First-principles data

formula; symmetry; case; theory; RPBE energy barrier for N2 dissociation from the molecularly adsorbed state [eV]; RPBE energy barrier for dissociative chemisorption of N2(g) [eV]; final-state energy EFS for N2 dissociation (adjacent fragments, RPBE) [eV]; ETS for N2 dissociation in RPBE [eV]; DFT-RPBE adsorption energy Ead of molecularly adsorbed N2 [eV]
(11-21) trigonal LiGdPt2P2 surface; No. 164; -; RPBE; 2.25; 2.06; -0.15; 2.06; -0.19
HoRuSi; Pnma; (101) surface; RPBE; 1.28; 0.48; -0.80; 0.48; -0.80
Ce2Ni7RhP; Amm2; (010) surface; RPBE; 1.20; 0.06; -0.85; 0.06; -1.13
GdTiAs; I4/mmm; (001) surface; RPBE; 2.61; 2.14; 1.60; 2.14; -0.46